DFT results

Compound	Symmetry	System	Method	Remark	Result
(11-20)-oriented Na8Tl7Ni8GaF48 surface	P312	-	DFT (r2SCAN)	-	specific surface energy 1.1 J/m^2
Ho-Ni-In compound Ho2Ni2In	Cmmm	-	r2SCAN+rVV10	-	elastic shear modulus 42 GPa; Young's modulus (Y) 110 GPa
ScGeTe4	Cmc2_1	-	r2SCAN+rVV10	-	crystal elongation from the Wulff construction 1.67; equilibrium crystal shape (ECS) flatness 1.489; fraction of the Wulff shape covered by the predominant {hkl} family 34 %; area-averaged γ of the equilibrium crystal shape (ECS) 0.30 J/m^2; formation energy of a 5 nm nanoparticle -0.493 eV/atom; sphericity of the equilibrium crystal shape 0.86
La-Pd-Ga compound La3Pd4Ga4	Immm	(103) surface	DFT (r2SCAN)	-	work function φ 3.1 eV
nickel manganese sulfide NiMn2S4	Fd-3m	-	DFT (r2SCAN)	-	largest atomic magnetic moment 3.57 μ_B; volume magnetization μ0M 0.59 T; magnitude of the spin polarization at the Fermi level 100 %; min(E_non-FM) − EFM 67 meV per magnetic atom
NbBe	Pm-3m	-	r2SCAN+rVV10	-	total magnetic moment per atom 0.0 μB/atom
zirconium tantalum nitride ZrTaN2	P4/mmm	-	r2SCAN+rVV10	-	bulk elastic modulus 310 GPa
strontium nickel antimonide SrNi10Sb6	Pnma	-	DFT (r2SCAN)	-	bulk elastic modulus 106 GPa
Ce3B2N4	Immm	-	DFT (r2SCAN)	-	formation enthalpy -1.6 eV/atom
Pt-Cd compound Pt2Cd	I4_1/amd	(116) surface	RPBE	-	specific surface energy 0.9 J/m^2
yttrium copper telluride YCu2Te3	C2/m	(10-1) surface	r2SCAN+rVV10	-	specific surface energy 0.4 J/m^2
Pb31MoSe32	I4/mmm	-	r2SCAN+rVV10	-	calculated electronic band gap 0.0 eV
HfTa2N	P4/nmm	(001) surface	DFT (r2SCAN)	-	energy of hydrogen adsorption with the regularized-restored SCAN (r²SCAN) functional 0.03 eV; energy of nitrogen adsorption with the regularized-restored SCAN (r²SCAN) functional 0.65 eV; difference in adsorption energies (H minus N) at the r²SCAN level -0.63 eV
barium tin telluride Ba2SnTe3	C2/c	-	r2SCAN+rVV10	-	total magnetic moment per atom 0.0 μB/atom
iron cobalt germanide Fe3Co4Ge2	P-3m1	(01-13) surface	DFT (r2SCAN)	on (01−13), O next to Fe, H to Co	energy barrier for dissociating gaseous H2O on the surface (r²SCAN) 0.08 eV; DFT-r2SCAN reaction barrier for H2O dissociation from the adsorbed molecular precursor 0.55 eV; r2SCAN TS energy for H2O dissociation relative to the gas-phase molecule and clean surface 0.08 eV
calcium copper cobalt oxide CaCu3Co4O12	Im-3	-	DFT (r2SCAN)	-	elastic shear modulus 112 GPa; Young's modulus (Y) 289 GPa
platinum tin phosphide Pt5SnP	P4/mmm	-	DFT (r2SCAN)	-	density 16.79 g/cm3; energy relative to competing phases 19 meV atom⁻¹; cohesive energy of the solid 5.42 eV/atom; total density of states (TDOS) at EF 0.33 per eV per atom
LuAl7Ta16O48	Fmmm	-	DFT (r2SCAN)	-	density 8.50 g/cm3; cohesive energy of the solid 7.15 eV/atom
U-Co-Al compound U2Co3Al	P6_3/mmc	-	DFT (r2SCAN)	-	bulk elastic modulus 148 GPa
SrCu4Sn2	I4/mcm	(310) surface	DFT-PBEsol	-	specific surface energy 0.9 J/m^2
Pr2Co15Al2	R-3m	-	DFT (r2SCAN)	-	elastic shear modulus 51 GPa; Young's modulus (Y) 138 GPa
NaGaP	C2/m	(001) surface	r2SCAN+rVV10	-	IP 2.1 eV
strontium rhodium tantalum oxide Sr2RhTaO6	I4/m	(110) surface	DFT (r2SCAN)	-	specific surface energy 1.4 J/m^2
half-Heusler ScPtSb	-	-	r2SCAN, without spin-orbit coupling, at 300 K	-	electron effective mass for density of states calculations 2.84 mₑ; hole DOS mass 1.24 mₑ